formula & case & functional & remark & piezoelectric constant e31 [C/m²] & piezoelectric constant e32 [C/m²] & piezoelectric constant e15 [C/m²] & piezoelectric constant e24 [C/m²] \\
\hline
Pca2₁ Hf$_{0.5}$Zr$_{0.5}$O$_{2}$ with 12.5% Sc on cation sites, compensated by vacancies on 3.12% of O sites & (001) film, -2% biaxial strain, Hf$_{14}$Zr$_{14}$Sc$_{4}$O$_{62}$ SQS cell, single domain, axis 1 = long axis, axis 3 ∥ P (fluorite reference) & DFT-PBEsol & not checked against measurements; the polar phase is strongly distorted & 1.78 & -1.43 & 0.50 & 1.18 \\